Relaxed structures from a DFT study of K on Cd's site in Mg3CdTe4 (P-43m)

They can include metastable forms and reference structures, such as a clean host or a free molecule. Learned potentials proposed many of the starting structures, and made any amorphous part.

A periodic cell (5 Cd, 1 K, 18 Mg and 24 Te atoms, charge -1), relaxed in DD-RSH-CAM with forces of up to 0.11 eV/Å left:
48
Lattice="6.4584 -6.4584 6.4584 6.4584 -6.4584 -6.4584 6.4584 12.9167 0" pbc="T T T"
K 6.466 -6.445 -6.414
Te 11.317 -1.565 -4.8
Te 8.053 1.567 -4.8
Te 8.325 -4.605 -4.614
Te 11.058 4.616 -4.628
Mg 9.737 -6.418 -3.173
Mg 6.494 -3.21 -3.176
Mg 12.902 -3.216 -3.217
Mg 9.686 0.002 -3.201
Mg 6.464 3.215 -3.217
Mg 12.873 3.212 -3.179
Mg 9.637 6.416 -3.179
Te 8.075 -8.067 -1.652
Te 14.553 -1.636 -1.652
Te 4.817 1.633 -1.65
Te 11.297 8.065 -1.651
Te 11.363 -4.841 -1.572
Te 8.124 -1.621 -1.577
Te 11.249 1.621 -1.575
Te 8.009 4.84 -1.577
Mg 3.261 -3.231 -0.05
Cd 12.96 -6.576 0
Cd 6.459 -6.459 -0.012
Mg 9.713 -3.263 0.008
Mg 16.07 -3.266 0.033
Cd 6.474 0.014 -0.004
Cd 12.901 -0.017 -0.004
Mg 16.108 3.231 -0.048
Mg 3.302 3.267 0.032
Mg 9.657 3.263 0.008
Cd 6.415 6.575 0.005
Te 11.307 -8.166 1.606
Te 8.104 -4.827 1.637
Te 4.802 -1.581 1.597
Te 14.566 1.583 1.599
Te 11.264 4.831 1.635
Te 8.063 8.169 1.606
Te 11.283 -1.659 1.65
Te 8.084 1.662 1.65
Mg 9.737 -6.492 3.174
Mg 6.421 -3.201 3.162
Mg 9.683 0.001 3.201
Mg 12.943 3.202 3.164
Mg 9.63 6.493 3.174
Te 8.264 -8.264 4.61
Te 11.102 8.264 4.61
Te 8.14 -1.686 4.775
Te 11.23 1.682 4.778

A periodic cell (5 Cd, 1 K, 18 Mg and 24 Te atoms, atomic moments summing to 0.8 μB), relaxed in DD-RSH-CAM:
48
Lattice="6.4584 -6.4584 6.4584 6.4584 -6.4584 -6.4584 6.4584 12.9167 0" pbc="T T T"
K 12.702 6.235 -6.174
Te 11.314 -1.582 -4.824
Te 8.059 1.584 -4.783
Te 8.269 -4.668 -4.716
Te 10.785 4.33 -4.352
Mg 9.772 -6.37 -3.229
Mg 6.54 -3.195 -3.232
Mg 9.698 -0.026 -3.217
Mg 13.036 3.133 -3.108
Mg 9.539 6.551 -3.099
Te 8.113 -8.02 -1.674
Te 4.873 -4.831 -1.683
Te 14.573 -1.586 -1.688
Te 4.83 1.632 -1.652
Te 11.381 -4.815 -1.591
Te 8.14 -1.625 -1.6
Te 11.249 1.644 -1.605
Te 8.008 4.83 -1.587
Mg 9.722 -9.642 -0.092
Mg 15.98 -3.354 -0.109
Mg 3.295 -3.176 -0.096
Cd 12.958 -6.574 -0.017
Cd 6.466 -6.448 0.005
Mg 9.723 -3.256 -0.007
Cd 6.484 -0.001 -0.01
Cd 12.933 0 -0.001
Mg 3.284 3.254 0
Mg 9.662 3.271 0.023
Cd 6.4 6.573 0.006
Te 11.307 -8.128 1.624
Te 8.119 -4.81 1.621
Te 4.829 -1.6 1.608
Te 11.289 -1.627 1.623
Te 14.594 1.649 1.56
Te 8.095 1.666 1.637
Te 11.272 4.84 1.62
Te 8.11 8.174 1.557
Mg 9.714 -6.467 3.19
Mg 6.455 -3.21 3.181
Mg 12.881 -3.232 3.228
Mg 9.689 0.016 3.191
Mg 6.46 3.254 3.218
Mg 12.977 3.261 3.154
Mg 9.697 6.54 3.162
Te 8.203 -8.175 4.674
Te 4.746 -4.712 4.681
Te 11.274 1.7 4.749
Te 8.157 -1.659 4.768

A periodic cell (5 Cd, 1 K, 18 Mg and 24 Te atoms, charge +1, atomic moments summing to 1.5 μB), relaxed in DD-RSH-CAM:
48
Lattice="6.4584 -6.4584 6.4584 6.4584 -6.4584 -6.4584 6.4584 12.9167 0" pbc="T T T"
Te 8.108 -4.852 -4.86
Te 11.292 -1.614 -4.753
Te 8.079 1.606 -4.756
Te 11.253 4.842 -4.843
Mg 9.668 -6.361 -3.222
Mg 6.576 -3.292 -3.237
Mg 12.887 -3.242 -3.177
Mg 9.683 -0.004 -3.172
Mg 6.49 3.236 -3.173
Mg 12.787 3.288 -3.22
Mg 9.693 6.369 -3.225
Te 10.795 -10.791 -2.063
Te 2.138 -2.128 -2.041
Te 8.044 -8.044 -1.682
Te 11.3 8.072 -1.677
Te 11.294 -4.85 -1.571
Te 8.139 -1.691 -1.592
Te 14.519 -1.659 -1.583
Te 4.858 1.648 -1.583
Te 11.227 1.676 -1.587
Te 8.082 4.849 -1.567
Cd 6.455 -6.451 0.012
Cd 13 -6.483 -0.007
Cd 12.788 -0.052 -0.01
Cd 6.585 0.04 -0.01
Cd 6.371 6.475 -0.004
Mg 3.384 -3.357 0.147
Mg 9.712 -3.268 0.063
Mg 16.103 -3.218 0.114
Mg 3.273 3.209 0.114
Mg 9.665 3.263 0.066
Mg 15.976 3.373 0.108
Te 11.372 -8.169 1.609
Te 4.828 -1.545 1.629
Te 14.554 1.542 1.596
Te 7.997 8.161 1.633
Te 8.094 -4.867 1.72
Te 11.264 -1.672 1.711
Te 8.112 1.663 1.71
Te 11.29 4.864 1.719
Mg 9.914 -6.411 3.148
Mg 12.857 3.056 3.138
Mg 6.552 -3.059 3.151
Mg 9.468 6.397 3.152
Mg 9.696 0.004 3.26
Te 8.176 -1.673 4.86
Te 11.22 1.683 4.856
K 12.901 6.44 5.743

A periodic cell (5 Cd, 1 K, 18 Mg and 24 Te atoms, charge +3, atomic moments summing to 1.5 μB), relaxed in DD-RSH-CAM with forces of up to 0.11 eV/Å left:
48
Lattice="6.4584 -6.4584 6.4584 6.4584 -6.4584 -6.4584 6.4584 12.9167 0" pbc="T T T"
Te 11.219 -1.687 -4.776
Te 8.17 1.688 -4.778
Te 7.428 -5.502 -4.652
Te 11.892 5.468 -4.61
Mg 12.84 -3.311 -3.223
Mg 9.684 -0.008 -3.181
Mg 6.545 3.303 -3.22
Mg 6.418 -3.346 -3.078
Mg 9.579 -6.516 -3.047
Mg 12.933 3.336 -3.035
Mg 9.762 6.542 -3.044
Te 10.711 -10.711 -2.107
Te 2.239 -2.211 -2.062
Te 14.433 -1.606 -1.692
Te 4.956 1.588 -1.695
Te 11.23 -4.853 -1.579
Te 8.149 -1.738 -1.629
Te 11.214 1.707 -1.611
Te 8.145 4.855 -1.571
Te 4.783 -4.763 -1.379
Te 14.534 4.825 -1.38
Mg 15.842 -3.474 -0.354
Mg 3.566 3.472 -0.361
Cd 13.031 -6.384 -0.004
Cd 6.62 0.018 -0.024
Cd 12.769 -0.037 -0.015
Cd 6.347 6.391 -0.001
Mg 9.691 -3.277 0.096
Mg 9.687 3.271 0.1
Mg 9.648 -9.639 0.244
Cd 6.451 -6.444 0.24
Mg 3.246 -3.228 0.317
Te 11.516 -8.176 1.601
Te 4.774 -1.412 1.645
Te 14.628 1.414 1.582
Te 7.855 8.183 1.641
Te 11.272 -1.672 1.688
Te 8.108 1.661 1.684
Te 8.107 -4.833 1.836
Te 11.281 4.829 1.837
Mg 9.956 -6.489 3.091
Mg 6.463 -2.998 3.105
Mg 12.978 2.994 3.072
Mg 9.42 6.467 3.088
Mg 9.702 0.009 3.19
Te 8.107 -1.604 4.8
Te 11.31 1.63 4.786
K 12.822 6.353 5.111

A periodic cell (5 Cd, 1 K, 18 Mg and 24 Te atoms, charge +2, atomic moments summing to 0.8 μB), relaxed in DD-RSH-CAM with forces of up to 0.16 eV/Å left:
48
Lattice="6.4584 -6.4584 6.4584 6.4584 -6.4584 -6.4584 6.4584 12.9167 0" pbc="T T T"
Te 11.17 -1.697 -4.817
Te 8.19 1.709 -4.804
Te 7.427 -5.509 -4.526
Te 11.912 5.46 -4.47
Mg 12.822 -3.293 -3.253
Mg 6.53 3.303 -3.251
Mg 9.69 0.008 -3.193
Mg 6.391 -3.307 -3.056
Mg 9.586 -6.584 -2.988
Mg 13.025 3.32 -2.97
Mg 9.738 6.575 -3.028
Te 2.273 -2.242 -2.069
Te 17.362 2.001 -1.981
Te 14.423 -1.593 -1.74
Te 4.927 1.596 -1.734
Te 11.237 -4.844 -1.596
Te 8.138 -1.695 -1.638
Te 11.229 1.704 -1.621
Te 8.122 4.856 -1.593
Te 4.736 -4.71 -1.352
Te 14.538 4.833 -1.271
Mg 15.83 -3.472 -0.419
Mg 3.516 3.497 -0.433
Cd 13.034 -6.388 -0.009
Cd 6.589 0.042 -0.023
Cd 12.782 -0.041 -0.021
Cd 6.332 6.402 -0.008
Mg 9.752 -9.726 0.146
Mg 9.669 -3.275 0.056
Mg 9.71 3.298 0.062
Cd 6.441 -6.432 0.244
Mg 3.206 -3.205 0.382
Te 11.522 -8.165 1.587
Te 4.779 -1.371 1.626
Te 14.635 1.415 1.56
Te 8.103 1.704 1.639
Te 7.816 8.149 1.633
Te 11.257 -1.674 1.656
Te 8.098 -4.79 1.805
Te 11.255 4.837 1.819
Mg 9.918 -6.492 3.042
Mg 12.993 3.024 3.023
Mg 6.34 -3.069 3.138
Mg 9.679 0.024 3.134
Mg 9.492 6.569 3.145
Te 8.068 -1.575 4.725
Te 11.311 1.628 4.731
K 12.925 6.193 5.355

A periodic cell (6 Cd, 18 Mg and 24 Te atoms), relaxed in DD-RSH-CAM:
48
Lattice="6.4584 -6.4584 6.4584 6.4584 -6.4584 -6.4584 6.4584 12.9167 0" pbc="T T T"
Te 8.107 -4.84 -4.804
Te 11.29 -1.635 -4.8
Te 8.104 1.648 -4.789
Te 11.271 4.834 -4.804
Mg 9.709 -6.47 -3.208
Mg 6.46 -3.244 -3.224
Mg 12.929 -3.233 -3.207
Mg 9.694 -0.002 -3.215
Mg 6.454 3.235 -3.199
Mg 12.922 3.248 -3.218
Mg 9.672 6.467 -3.212
Te 8.11 -8.101 -1.619
Te 4.815 -4.817 -1.625
Te 11.314 -4.845 -1.615
Te 8.137 -1.683 -1.64
Te 1.653 -1.642 -1.625
Te 14.529 -1.612 -1.61
Te 4.853 1.609 -1.609
Te 17.729 1.641 -1.619
Te 11.247 1.68 -1.638
Te 8.071 4.848 -1.611
Mg 9.693 -9.68 0.028
Cd 6.462 -6.462 0.008
Cd 12.994 -6.487 0.005
Mg 9.718 -3.261 0.024
Mg 16.124 -3.196 0.029
Cd 6.503 -0.076 0.006
Cd 12.868 0.06 0.006
Mg 3.267 3.204 0.027
Mg 9.662 3.254 0.024
Cd 6.41 6.515 0.004
Mg 9.69 9.682 0.022
Te 11.305 -8.094 1.648
Te 8.095 1.627 1.648
Te 8.11 -4.835 1.659
Te 4.833 -1.658 1.662
Te 11.281 -1.635 1.653
Te 14.545 1.652 1.657
Te 11.268 4.832 1.659
Te 8.088 8.103 1.657
Mg 9.712 -6.465 3.246
Mg 6.467 -3.251 3.248
Mg 9.69 0 3.241
Mg 12.915 3.249 3.241
Mg 9.674 6.463 3.251
Te 8.14 -1.678 4.826
Te 11.242 1.681 4.824
Cd 12.916 6.454 6.453

A periodic cell (5 Cd, 1 K, 18 Mg and 24 Te atoms, charge +2, atomic moments summing to 0.6 μB), relaxed in HSE06:
48
Lattice="6.4584 -6.4584 6.4584 6.4584 -6.4584 -6.4584 6.4584 12.9167 0" pbc="T T T"
Te 11.19 -1.678 -4.826
Te 8.168 1.692 -4.811
Te 7.422 -5.505 -4.528
Te 11.91 5.455 -4.454
Mg 9.685 0.005 -3.193
Mg 6.391 -3.286 -3.066
Mg 9.578 -6.579 -2.986
Mg 13.029 3.303 -2.958
Mg 9.728 6.577 -3.035
Te 2.301 -2.274 -2.06
Te 10.911 -10.903 -1.98
Te 14.457 -1.621 -1.751
Te 4.887 1.613 -1.743
Te 11.206 -4.811 -1.602
Te 8.117 -1.675 -1.624
Te 11.245 1.674 -1.61
Te 8.149 4.83 -1.591
Te 4.713 -4.681 -1.357
Te 14.526 4.842 -1.26
Mg 15.861 -3.498 -0.406
Mg 3.487 3.521 -0.423
Cd 12.833 -0.065 -0.059
Cd 6.529 0.05 -0.06
Cd 12.961 -6.348 -0.017
Cd 6.4 6.377 -0.012
Mg 9.756 -9.723 0.144
Mg 9.646 -3.256 0.076
Mg 9.737 3.275 0.078
Cd 6.42 -6.414 0.232
Mg 3.188 -3.183 0.421
Te 14.641 1.395 1.532
Te 11.526 -8.149 1.571
Te 11.275 -1.653 1.641
Te 4.788 -1.363 1.643
Te 8.085 1.677 1.614
Te 7.824 8.129 1.647
Te 8.079 -4.798 1.809
Te 11.282 4.832 1.825
Mg 9.898 -6.517 3.045
Mg 13.026 3.004 3.026
Mg 9.689 0.033 3.137
Mg 12.984 -3.155 3.205
Mg 6.353 -3.057 3.157
Mg 6.369 3.16 3.191
Mg 9.521 6.567 3.153
Te 8.046 -1.528 4.745
Te 11.352 1.606 4.747
K 12.893 6.187 5.33
